Task: estimate the HSE06 result for the (11-20) surface plane of ZnPdF6 (R-3) (12.5 Å film).
Answer: surface formation energy 0.67 J m-2

Task: estimate the PET-OMat-S (machine-learned potential) result for a Ni-on-Pd substitution (Ni_Pd) (4-fold site) in ZnPd3Sr2Si4 (C222) (1 in 9).
Answer: substitution energy 0.69 eV

Task: estimate the PBEsol+DMFT result for Ga3RhCa3Ge2 (P-62m).
Answer: largest persistent d-electron local moment in the paramagnet 0.047 μ_B and maximum instantaneous local moment of a d shell 1.106 μ_B

Q: What does PBEsol+DMFT give for a neutral Cr vacancy in Ti4CrN5 (R-3m) (40-atom cell)?
A: The largest persistent d-electron local moment in the paramagnet is 1.737 μ_B and the maximum instantaneous local moment of a d shell is 2.346 μ_B.

Q: What does PET-OMat-S (machine-learned potential) give for a Zn-on-Al substitution (Zn_Al) (next to 2 As and 2 P) in Al4Ga3P2As5 (I-4m2) (1 in 8)?
A: The substitution energy is 1.02 eV.

Q: What does PET-OMat-S (machine-learned potential) give for Ba2ZnHg3Al2Ge2 (C2)?
A: The compression modulus is 42 GPa.

Task: estimate the HSE06 result for the (110) surface of InGaSb2 (I-42d) (13.4 Å film).
Answer: surface formation energy 0.48 J m-2

Q: What does HSE06 give for Nb2ZnSr3O9 (P-3m1)?
A: The V/N is 12.9 A^3/atom.

Task: estimate the PBEsol result for a (001) slab of ScAs (about 14 Å thick, with Lu for the outermost Sc).
Answer: calculated band gap 0.00 eV

Task: estimate the r2SCAN result for Se substituting for P (site 2 of 2) in Cd2Sn2P3Sb (C2) (1 in 12).
Answer: a-axis length 13.38 Å, cell length b 6.116 Å, unit cell dimension c 6.139 Å, average distance from the impurity site to the 4 nearest atoms 2.752 Å and per-atom volume change ΔV/V_0 1.680 %

Task: estimate the PBEsol result for the (0001) surface plane of Al2Ga2Co3 (R-3m) (6.4 Å film).
Answer: DOS near E_F (about ±0.2 eV) 0.694 states/eV per atom

Task: estimate the r2SCAN result for the (110) surface of AgAl (P4/mmm) (10.1 Å film).
Answer: work function Φ 4.38 eV

Task: estimate the PBEsol result for neutral Mg on the Rh site (Mg_Rh) in Ga4Rh2Mg (P42/mnm) (28-atom cell, from the pure elements).
Answer: formation energy 1.82 eV

Task: estimate the HSE06 result for a (11-20) slab of GaPt2Mg4Ge (about 11 Å thick (on the ordered crystal's own axes), with Cd for the outermost Mg).
Answer: work function Φ 4.45 eV

Task: estimate the LDA result for the (100) surface plane of SnZn2Sc2 (P4/mbm) (13.6 Å film).
Answer: work function Φ 3.69 eV

Q: What does MS1 give for AuSrP (Cmc21)?
A: The calculated minimum direct band gap is 0.428 eV.

Q: What does HSE06 give for the (001) surface of Sc3AlN4 (Pmmn) (12.3 Å film)?
A: The EA is 2.16 eV.

Q: What does rVV10 give for a neutral S vacancy (V_S) (site 1 of 3) in W3TaS3Se5 (Pm) (24-atom cell)?
A: The DOS near E_F (about ±0.4 eV) is 0.236 states/eV per atom.

Q: What does PBEsol give for Sb substituting for W in MnWN2 (P63/mmc) (1 in 8)?
A: The DOS near E_F (about ±0.4 eV) is 0.461 states/eV per atom, the degree of spin polarisation around E_F is -20.74 % and the largest local magnetic moment (spin contribution) is 2.148 μ_B.

Task: estimate the HISS result for the (11-20) surface plane of Co3Ru (P-6m2) (5.1 Å film) (remark: doubtful).
Answer: work function Φ 4.37 eV

Task: estimate the SG4 result for a neutral In-on-P antisite (next to 3 B) in InB4P5 (Cm) (30-atom cell, from the pure elements) (remark: doubtful: it includes the strain energy of another functional's geometry).
Answer: formation energy 2.90 eV

Q: What does r2SCAN give for neutral Rh on the Ru site (Rh_Ru) in PtRh2Ru (I-4m2) (32-atom cell)?
A: The DOS near E_F (about ±0.4 eV) is 1.216 states/eV per atom.

Q: What does r2SCAN give for a neutral P vacancy (V_P) in Cu2Ca2PAs (P-6m2) (24-atom cell, from the pure elements)?
A: The formation energy is 4.18 eV.

Task: estimate the r2SCAN result for the (110) surface plane of PdMo2V3 (P4/mmm) (8.7 Å film).
Answer: mean NN distance 2.508 Å, film thickness t from the outermost nuclear positions 6.406 Å and shortest interatomic distance d_min 2.460 Å

Task: estimate the PBEsol result for a (100) slab of NiPt2Fe (about 9 Å thick).
Answer: work function Φ 5.08 eV

Task: estimate the HLE17 result for the (100) surface plane of Ga2InAs2Sb (Imm2) (6.3 Å film).
Answer: VBM depth below vacuum 5.92 eV

Q: What does mBJ give for ZnMg5O6 (P-4m2)?
A: The calculated widest gap in the density of states around E_F is 4.639 eV and the calculated ε(lowest unoccupied) − ε(highest occupied) is 4.639 eV.

Task: estimate the HSE06 result for an As-on-Se substitution (As_Se) (site 3 of 3) in MoNbSe3Te (P-3m1) (1 in 18) (remark: doubtful: it includes the strain energy of another functional's geometry).
Answer: substitution energy 1.55 eV

Q: What does r2SCAN give for the (010) surface plane of AlInBP3 (Imm2) (5.5 Å film)?
A: The surface formation energy is 0.92 J m-2.

Q: What does PET-OMAD-S (machine-learned potential) give for Ge substituting for Si (site 3 of 3) in Ca2PtPd3Si4 (C222) (1 in 12)?
A: The substitution energy is 0.32 eV.

Task: estimate the HSE06 result for the (101) surface plane of EuOBr (P4/nmm) (10.6 Å film).
Answer: largest local magnetic moment (spin contribution) 5.973 μ_B

Task: estimate the HSE12s result for the (110) surface plane of NiPt4Co2Fe3 (Pmm2) (4.3 Å film) (remark: doubtful: it includes the strain energy of another functional's geometry).
Answer: surface formation energy 1.56 J m-2